Calculated properties

GAM run on AlIn4As2NSb2 in Cm (remark: doubtful: it includes the strain energy of another functional's geometry) finished: alloy formation enthalpy from the Cm parent compounds In4AlAs3Sb2 and In4AlN3Sb2 = 118.7 meV atom⁻¹